Within rSCAN, orthorhombic CdK2Ge (space group Cmcm) is found to have a calculated smallest direct gap of 0.497 eV.
Within HSE06+D3(BJ), GeP2O6F2 (space group P-3) (on the lattice of SnP2O6F2) is found to have a calculated smallest direct gap of 6.938 eV.